{"formula": "NaCuTe", "sg": "P4/nmm", "xc": "r2SCAN+rVV10", "formation energy [eV per atom]": -0.57}
{"formula": "Fr3ScF6", "sg": "Fm-3m, No. 225", "xc": "DFT (r2SCAN)", "formation energy [eV per atom]": -3.48}
{"formula": "Ba5Zr2P3", "sg": "P-1", "xc": "DFT (r2SCAN)", "formation energy [eV per atom]": -0.93}
{"formula": "NiIn4C2", "sg": "P-3, No. 147", "case": "without spin polarization", "xc": "DFT (r2SCAN)", "formation energy [eV per atom]": -0.05}
{"formula": "Zn4CoMnGe3Te9", "sg": "Cm, No. 8", "xc": "hybrid DFT (HSE06)", "formation energy [eV per atom]": -0.38}
{"formula": "Fe5CoGaGe", "sg": "P4/mmm, No. 123", "xc": "DFT (r2SCAN)", "formation energy [eV per atom]": -0.10}
{"formula": "Ba3ScInSb4", "sg": "Pmn21, No. 31", "xc": "DFT (r2SCAN)", "formation energy [eV per atom]": -1.07}
{"formula": "PbSi6", "sg": "P-3m1, No. 164", "xc": "DFT (r2SCAN)", "formation energy [eV per atom]": 0.02}
{"formula": "In9B", "sg": "C2/m", "xc": "DFT (r2SCAN)", "formation energy [eV per atom]": 0.04}
{"formula": "MgVBe2", "sg": "Pmm2, No. 25", "xc": "DFT (r2SCAN)", "formation energy [eV per atom]": 0.03}
{"formula": "MgTaO3", "sg": "P-1, No. 2", "case": "without spin polarization", "xc": "DFT (r2SCAN)", "formation energy [eV per atom]": -2.89}
{"formula": "Mn2Fe4O9", "sg": "C2/c, No. 15", "xc": "r2SCAN+U", "formation energy [eV per atom]": -1.78}
{"formula": "Zn2RhO4", "sg": "Imma", "case": "no spin", "xc": "DFT (r2SCAN)", "formation energy [eV per atom]": -1.28}
{"formula": "RbSrFe3O6", "sg": "P21, No. 4", "xc": "r2SCAN+U", "formation energy [eV per atom]": -1.97}
{"formula": "CoGaNbS4", "sg": "Pm, No. 6", "xc": "r2SCAN+rVV10", "formation energy [eV per atom]": -0.91}
{"formula": "RbNaZn2Se3", "sg": "C2/c, No. 15", "case": "without spin polarization", "xc": "DFT (r2SCAN)", "formation energy [eV per atom]": -1.05}
{"formula": "Rb3Fe2GaO6", "sg": "P21, No. 4", "xc": "DFT (r2SCAN)", "formation energy [eV per atom]": -1.85}
{"formula": "Al2Ge3N4", "sg": "Cmc21, No. 36", "xc": "DFT (r2SCAN)", "formation energy [eV per atom]": -0.68}
{"formula": "RbCuCoO2", "sg": "Pbcn, No. 60", "xc": "r2SCAN+U", "formation energy [eV per atom]": -1.10}
{"formula": "PtSi2As4", "sg": "P-1, No. 2", "case": "without spin polarization", "xc": "r2SCAN+rVV10", "formation energy [eV per atom]": -0.29}
{"formula": "Mo5N4", "sg": "Pnma", "xc": "DFT (r2SCAN)", "formation energy [eV per atom]": -0.46}
{"formula": "Ba2PtO2", "sg": "I4/mmm, No. 139", "xc": "DFT (r2SCAN)", "formation energy [eV per atom]": -2.18}
{"formula": "AgTeOF5", "sg": "C2/c, No. 15", "xc": "DFT (r2SCAN)", "formation energy [eV per atom]": -1.78}
{"formula": "Ca2PbSnTeSe3", "sg": "Pmmm, No. 47", "xc": "r2SCAN+rVV10", "formation energy [eV per atom]": -1.33}